- amorphous SiO2 with a methylated surface, used as a model of SiOCH, having 2.8 Si-CH3 and 1.4 OH per square nanometer, reaction C4H7O2* + H2 → nPrCOOH + H* at a full inhibitor layer of butanoic acid (bound by nPrCOOH + OH* → C4H7O2* + H2O; 0.7 per nm²), 1.45 nm² cell: HSE06-D3(BJ)//r2SCAN+rVV10 (remark: r2SCAN+rVV10 missed its lab check on layers' densities and losses; one patch of a glass that a learned potential made; the slab may have a lower form) activation barrier (from the adsorbed state) 1.47 eV, transition-state energy (relative to the separated reactants) 1.34 eV, reaction energy (from the separated reactants to the adsorbed products) 0.47 eV, reaction energy (from the separated reactants to the separated products) 1.11 eV, desorption energy of the gaseous product 0.65 eV
- Si0.5Ge0.5(100)-p(2×2) (bare surface, buckled dimers), reaction Si3H8 → Si2H5* + SiH3*, 1.22 nm² cell: r2SCAN+rVV10 (remark: this method missed its lab check on barriers; a lower path may exist; one random arrangement of the alloy) activation barrier (from the adsorbed state) 0.51 eV, transition-state energy (relative to the separated reactants) -0.26 eV
- NiSi(010) without adsorbates, in the Pnma convention that takes b as the shortest axis, reaction Ru(dmbd)(CO)3 → Ru(dmbd)(CO)2* + CO* (Ru(dmbd)(CO)3 = tricarbonyl(2,3-dimethylbutadiene)ruthenium), 1.13 nm² cell: r2SCAN+rVV10 (remark: this method missed its lab check on barriers; a lower, reacted state exists; includes a rearrangement of the surface; the slab has a lower form) activation barrier (from the adsorbed state) 0.50 eV
- product state of O-H* + Ru(cymene)(chd) → O-Ru(cymene)(chd·H)* on amorphous Ta2O5 with 4.7 OH per nm², reaction Ru(cymene)(chd·H)* + H2 → RuH(cymene)* + chd·H2, 1.27 nm² cell: r2SCAN+rVV10 (remark: not checked against measurements; a higher saddle may lie on the way; a lower path may exist; one patch of a glass that a learned potential made; other bonds change too; the saddle may be that of another motion; the slab has a lower form) activation barrier (from the adsorbed state) 1.04 eV, transition-state energy (relative to the separated reactants) 0.91 eV, largest barrier from a minimum on the path itself 1.30 eV
- bare platinum(111), reaction C4H9S* → C4H9* + S* at a full inhibitor layer of butanethiol (bound by BuSH → C4H9S* + ½ H2; 5.4 per nm²), 1.67 nm² cell: RPBE//r2SCAN+rVV10 (remark: r2SCAN+rVV10 missed its lab check on layers' densities and losses; the reference surface relaxed to a lower form) activation barrier 0.98 eV
- pristine TiN(100), reaction C6H18NSi2* → CH3* + C5H15NSi2* at a full inhibitor layer of hexamethyldisilazane (bound by SiMe3(NHSiMe3) → Si2C6H18N* + ½ H2; 1.7 per nm²), 1.78 nm² cell: optB88-vdW//r2SCAN+rVV10 (remark: r2SCAN+rVV10 missed its lab check on layers' densities and losses; an unconfirmed saddle; the saddle may be that of another motion) activation barrier 1.63 eV
- a-MoO3 surface (4.1 OH nm⁻²) representing the native oxide of molybdenum, reaction [C5H4N]H* + HfCl4 → [C5H4N]HfCl3* + HCl at a full inhibitor layer of pyridine (bound by pyridine → C5H4N* + H*; 2.0 per nm²), 1.46 nm² cell: r2SCAN+rVV10 (remark: not checked against measurements; from a constrained structure, not a true saddle; its electronic state is in doubt; one patch of a glass that a learned potential made) activation barrier (from the adsorbed state) 2.32 eV
- monoclinic ZrO2(-111) terminated by 4.5 bridging OH per nm² and carrying the product of the step O-H* + MoOF4 → O-MoOF3* + HF, reaction MoOF3* + H2 → MoHF3(OH)*, 1.33 nm² cell: HSE06-D3(BJ)//r2SCAN+rVV10 (remark: not checked against measurements; includes a rearrangement of the surface) activation barrier (from the adsorbed state) 1.48 eV
- hydroxylated (-111) surface of monoclinic HfO2 with terminal and bridging OH coverages of 2.3 and 2.3 nm⁻², respectively, reaction C4H9S* → C4H8 + S* + H* at a full inhibitor layer of butanethiol (bound by BuSH + OH* → C4H9S* + H2O; 3.8 per nm²), 1.31 nm² cell: optB88-vdW//r2SCAN+rVV10 (remark: r2SCAN+rVV10 missed its lab check on layers' densities and losses) activation barrier 2.61 eV, reaction energy (to the adsorbed products) 1.82 eV, reaction energy (to the separated products) 2.60 eV, desorption energy of the gaseous product 0.78 eV
- β-Si3N4(0001) slab with coverages of 6.0 nm⁻² for Si-H and 6.0 nm⁻² for NH, reaction MoF6 → MoF5* + F* (opening one of the surface's Si-N bonds), 1.50 nm² cell: r2SCAN+rVV10 (remark: this method missed its lab check on barriers; includes a rearrangement of the surface; the adsorbed molecule has a nearly broken bond; the path was followed in a higher electronic state) activation barrier (from the adsorbed state) 3.26 eV
- bare Ru(0001), reaction Co(iPr-amd)2 → Co(iPr-amd)* + iPr-amd* (Co(iPr-amd)2 = bis(N,N'-diisopropylacetamidinato)cobalt), 1.57 nm² cell: RPBE//r2SCAN+rVV10 (remark: r2SCAN+rVV10 missed its lab check on barriers; a higher saddle may lie on the way; crowded by its periodic images; the adsorbed molecule has a nearly broken bond) activation barrier (from the adsorbed state) -0.51 eV
- OH-passivated 4H-SiC(0001) (one Si–OH bond per topmost Si), reaction O-H* + Mo(PhEt)2 → O-Mo(PhEt)(PhEt·H)* (Mo(PhEt)2 = bis(ethylbenzene)molybdenum), 0.98 nm² cell: optB88-vdW//r2SCAN+rVV10 (remark: r2SCAN+rVV10 missed its lab check on barriers; a lower path may exist; an electron probably moves on adsorption; crowded by its periodic images; on the hexagonally stacked one of this polytype's two terraces) activation barrier (from the adsorbed state) 2.32 eV
- amorphous WO3 with 4.1 OH/nm² (model of the native oxide on W), reaction C5H13O3Si* + H* → C5H14O3Si at a full inhibitor layer of trimethoxy(propyl)silane (bound by Si(nPr)(OMe)3 + H* → SiC5H13O2* + CH4O; 2.0 per nm²), 1.46 nm² cell: rev-vdW-DF2//r2SCAN+rVV10 (remark: r2SCAN+rVV10 missed its lab check on layers' densities and losses; one patch of a glass that a learned potential made; the reference surface relaxed to a lower form) activation barrier 1.82 eV, reaction energy (to the adsorbed products) 0.60 eV
- bare cubic TaN(100), distorted, reaction Ru(acac)3 → C15H20O6Ru* + H* (by C-H scission, on the surface's metal atoms; Ru(acac)3 = tris(acetylacetonato)ruthenium), 1.54 nm² cell: r2SCAN+rVV10 (remark: this method missed its lab check on barriers; crowded by its periodic images; the adsorbed molecule has a nearly broken bond; the ideal slab's distortion is peculiar to this cell) activation barrier (from the adsorbed state) 0.88 eV
- OH-terminated amorphous Al2O3 (7.2 OH nm⁻²), reaction C4H10O3P* + H2O → BuPO3H2 + OH* at a full inhibitor layer of butylphosphonic acid (bound by BuPO3H2 + OH* → PC4H10O3* + H2O; 5.4 per nm²), 1.11 nm² cell: ωB97M-V//r2SCAN+rVV10 (remark: r2SCAN+rVV10 missed its lab check on layers' densities and losses; one patch of a glass that a learned potential made; the reference surface relaxed to a lower form; the slab has a lower form) activation barrier (from the adsorbed state) 1.14 eV, transition-state energy (relative to the separated reactants) 0.71 eV
- GaN(0001), with OH on three in four of the top Ga atoms and H2O on the rest, reaction O-H* + MoCl5 → O-MoCl4* + HCl, 1.05 nm² cell: r2SCAN+rVV10 (remark: this method missed its lab check on barriers; a higher saddle may lie on the way; a lower, reacted state exists; includes a surface proton's move; other bonds change too; the polar slab has an unscreened field; the slab has a lower form) activation barrier (from the adsorbed state) 1.18 eV
- dimerized Si(100)-(2×1) slab bearing one NH2 per dimer along one side of the row and one H per dimer along the other, reaction Si-H* + MoOCl4 → Si-Cl* + MoHOCl3, 1.18 nm² cell: HSE06-D3(BJ)//r2SCAN+rVV10 (remark: r2SCAN+rVV10 missed its lab check on barriers; an electron probably moves on adsorption; its electronic state is in doubt) activation barrier (from the adsorbed state) 1.00 eV
- bare W(110), reaction MoOF4 → MoOF4* (between the inhibitors) at a full inhibitor layer of butanethiol (bound by BuSH → C4H9S* + ½ H2; 6.1 per nm²), less one molecule per cell,, 1.48 nm² cell: optB88-vdW//r2SCAN+rVV10 (remark: not checked against measurements; the adsorbed precursor is ionized, so this holds only at about one per cell; the reference layer relaxed to a lower form; the top may be a constrained point on the way into the layer) activation barrier (from the adsorbed state) 0.24 eV
- bare cobalt(0001), reaction Ru(PhEt)(Et-chd) → Ru(Et-chd)* + PhEt* (Ru(PhEt)(Et-chd) = (1-ethyl-1,4-cyclohexadiene)(ethylbenzene)ruthenium), 1.47 nm² cell: optB88-vdW//r2SCAN+rVV10 (remark: r2SCAN+rVV10 missed its lab check on barriers; from a constrained structure, not a true saddle; the adsorbed molecule has a nearly broken bond) activation barrier (from the adsorbed state) 0.09 eV
- bare copper(111), reaction C7H5O2* → C7H5O* + O* at a full inhibitor layer of benzoic acid (bound by PhCOOH → C7H5O2* + ½ H2; 5.4 per nm²), 1.48 nm² cell: RPBE//r2SCAN+rVV10 (remark: r2SCAN+rVV10 missed its lab check on layers' densities and losses; other bonds change too) activation barrier 2.79 eV
- bare molybdenum(110), reaction C6H13S* → C6H13* + S* at a full inhibitor layer of hexanethiol (bound by HexSH → C6H13S* + ½ H2; 5.9 per nm²), 1.54 nm² cell: RPBE//r2SCAN+rVV10 (remark: r2SCAN+rVV10 missed its lab check on layers' densities and losses) activation barrier 0.96 eV
- Ge(100)-(2×1):H with one H per dimer atom, reaction Ge-H* + SiHCl3 → Ge-SiHCl2* + HCl, 1.28 nm² cell: r2SCAN+rVV10 (remark: this method missed its lab check on barriers) activation barrier (from the adsorbed state) 1.73 eV, transition-state energy (relative to the separated reactants) 1.41 eV
- bare C54 TiSi2(001) surface, reaction Hf(NMe2)4 → C8H23HfN4* + H* (by C-H scission; Hf(NMe2)4 = tetrakis(dimethylamido)hafnium) at a full inhibitor layer of acetic acid (bound by AcOH → C2H3O2* + H*; 3.2 per nm²), less one molecule per cell,, 1.57 nm² cell: r2SCAN+rVV10 (remark: not checked against measurements; the slab has a lower form) activation barrier (from the adsorbed state) 1.69 eV
- AlN(0001) (3 NH2 + 1 NH3 on every four surface Al atoms) with the surface product of N-H* + MoOF4 → N-MoOF3* + HF, reaction MoOF3* + H2 → MoHF3(OH)*, 1.00 nm² cell: rev-vdW-DF2//r2SCAN+rVV10 (remark: not checked against measurements; the adsorbed and transition states count from slightly different forms of the surface; the polar slab has an unscreened field; the precursor's own reaction is doubtful; the reference surface relaxed to a lower form) activation barrier (from the adsorbed state) 1.79 eV
- amorphous Si2N2O with 1.7 NH2, 3.4 OH and 3.4 NH per nm², reaction Ru(dmbd)(CO)3 → Ru(dmbd)(CO)2* + CO (Ru(dmbd)(CO)3 = tricarbonyl(2,3-dimethylbutadiene)ruthenium), 1.18 nm² cell: r2SCAN+rVV10 (remark: this method missed its lab check on barriers; its edge-sharing tetrahedra may be unusually reactive; one patch of a glass that a learned potential made; the slab has a lower form) activation barrier (from the adsorbed state) 1.70 eV, transition-state energy (relative to the separated reactants) 0.86 eV